## C1 Fe2 Sc1 Ti1 (space group P4/mmm), in the ScMnFe<sub>2</sub>C lattice
HSE06 results
calculated VBM–CBM gap: 0.00 eV

## Bi1 Ca2 O1 P1 Sr2 (space group I4mm)
HSE06 results
ρ: 4.609 g/cm3
avg. NN distance r<sub>NN</sub>: 2.736 Å
a: 4.686 Å
lattice parameter c: 16.78 Å
mean bond length between the P site and its 9 nearest neighbours: 3.227 Å

## C4 Cu1 In1 N4 (space group P-43m)
RS-DDH results
calculated min. direct gap: 6.414 eV

## Al4 Co1 Ni1 Rh2 (space group P4mm)
r²SCAN results
ρ: 7.192 g/cm3
avg. NN distance r<sub>NN</sub>: 2.510 Å
a: 2.928 Å
lattice parameter c: 11.62 Å
mean bond length between the Rh site and its 14 nearest neighbours: 2.728 Å

## Ba1 La1 Mn2 S5 (space group P4/mmm), (001) biaxial strain, ε = -1.5%
HSE06 results
calculated VBM–CBM gap: 0.00 eV

## Sr2RhPt3Si4 (space group P-4m2)
GGA-PBEsol results
K<sub>0</sub>: 131 GPa

## Br2 Cr1 F1 (space group Immm)
PBEsol+DMFT results
maximum PM-phase persistent d-shell moment: 3.072 μ_B
largest instantaneous d-electron local moment: 3.217 μ_B

## Al3 Co1 Cu2 Li1 Sc1 Zr1 (space group Pm)
r²SCAN results
calculated VBM–CBM gap: 0.00 eV

## N1 Sc2 (space group P6<sub>3</sub>mc)
GGA-PBEsol results
near-Fermi-level density of states (DOS, window half-width ≈ 0.2 eV): 0.811 states/eV per atom

## Sn1 Zr2 (space group P6<sub>3</sub>/mmc)
HSE06 results
elastic stiffness constant C<sub>33</sub>: 237.5 GPa
elastic stiffness constant C<sub>44</sub>: 55.10 GPa
Poisson's ratio from the Hill-averaged bulk and shear moduli: 0.264
v<sub>L</sub> (polycrystal): 5.162 km/s
S-wave velocity of the polycrystalline material: 2.925 km/s
Debye temperature Θ<sub>D</sub> from the average sound velocity: 346.2 K

## Ga4 S1 Se5 (space group C2/m)
GGA-PBEsol results
cell volume per atom: 20.9 Å³/atom

## BaCa2Zn2Ga2 (space group R-3m)
PET-OMat-S (machine-learned potential) results
K<sub>0</sub>: 31 GPa

## Ca1 O5 Sn2 (space group C2/c)
r²SCAN results
calculated VBM–CBM gap: 2.24 eV

## Y3Hg4Al2 (space group C2/m)
MS0 results
near-Fermi-level density of states (DOS, window half-width ≈ 0.2 eV): 0.491 states/eV per atom

## zirconium orthogermanate (ZrGeO<sub>4</sub>) (space group I4<sub>1</sub>/a), (001) biaxial strain, ε = -1.5%
TM results
electron band mass: 1.05 m0

## Al1 In1 O2 Sr6 (space group Fm-3m), (001) biaxial strain, ε = -1.5%
PET-MAD-S 1.6 (machine-learned potential) results
cell volume per atom: 27.7 Å³/atom